compound  symmetry  theory  result
orthorhombic CdFrGdTe3  Cmcm  hybrid DFT (HSE06)  computed min. direct gap 2.27 eV; computed fundamental gap including spin–orbit effects 1.88 eV
tetragonal BaCGa2Ru2  P4/mmm  DFT (r2SCAN)  distance between the nearest ruthenium and carbon atoms 2.06 Å; distance between the nearest ruthenium and gallium atoms 2.58 Å; distance between the nearest barium and carbon atoms 3.07 Å
orthorhombic Br2CdI2K2  Ama2  r²SCAN+rVV10  average Bader charge of K 0.85 e; average Bader charge of Cd 0.90 e; average Bader charge of I -0.61 e; average Bader charge of Br -0.69 e
tetragonal Cu2GeMnSe4  I-42m  DFT (r2SCAN)  K_0 65 GPa
orthorhombic Mg2O8OsPa  Cmmm  DFT (r2SCAN)  Os spin moment magnitude (with SOC) 0.34 μ_B
trigonal As2BaMoO8  P-3  r²SCAN+U  E above hull 16 meV per atom; density 4.86 g/cc
monoclinic Al2Ge4La3  C2/m  DFT (r2SCAN)  spectral extent of optical hyperbolicity 0.00 eV; average imaginary part of the interband relative permittivity (800–2500 nm) 43
tetragonal Ga6InMg  P4/mmm  DFT (r2SCAN)  electric field gradient V_zz at Mg -0.21 ×10²¹ V/m²; Mg quadrupolar asymmetry parameter η_Q 0.00; Mg NQCC (absolute value) 1.01 MHz; highest Mg NQR frequency 0.302 MHz; electric field gradient V_zz at In 2.12 ×10²¹ V/m²; In quadrupolar asymmetry parameter η_Q 0.00